DFT results

1. Sr3IrO6 in #14: DFT-HSE06 Λ50 at 300 K (phonon BTE, HSE06) 16.8 nm, HSE06-BTE ratio of four-phonon to total scattering for heat-conducting modes at T = 300 K 15.0 %
2. MgNiMn3O8 in #166: DFT-HSE06 Λ50 at 300 K (phonon BTE, HSE06) 57.5 nm, HSE06-BTE ratio of four-phonon to total scattering for heat-conducting modes at T = 300 K 3.6 %
3. Gd3AlO6 in #36: DFT-HSE06 Λ50 at 300 K (phonon BTE, HSE06) 46.3 nm, HSE06-BTE ratio of four-phonon to total scattering for heat-conducting modes at T = 300 K 7.1 %
4. MnZr2Se4 in #12: DFT-HSE06 Λ50 at 300 K (phonon BTE, HSE06) 15.5 nm, HSE06-BTE ratio of four-phonon to total scattering for heat-conducting modes at T = 300 K 6.1 %
5. Li4Ni3Fe(PO4)4 in Pm: DFT-HSE06 Λ50 at 300 K (phonon BTE, HSE06) 14.0 nm, HSE06-BTE ratio of four-phonon to total scattering for heat-conducting modes at T = 300 K 8.9 %
6. Sr2Mn2O5 in #55: DFT-HSE06 Λ50 at 300 K (phonon BTE, HSE06) 18.3 nm, HSE06-BTE ratio of four-phonon to total scattering for heat-conducting modes at T = 300 K 7.8 %
7. CuNiV4O12 in #5: DFT-HSE06 Λ50 at 300 K (phonon BTE, HSE06) 8.6 nm, HSE06-BTE ratio of four-phonon to total scattering for heat-conducting modes at T = 300 K 19.9 %
8. gadolinium niobate (GdNbO4) in #15: DFT-HSE06 Λ50 at 300 K (phonon BTE, HSE06) 16.4 nm, HSE06-BTE ratio of four-phonon to total scattering for heat-conducting modes at T = 300 K 9.6 %, bulk-normalised phonon thermal conductivity κph/κph,bulk at grain size d = 50 nm and T = 300 K (HSE06) 69.3 %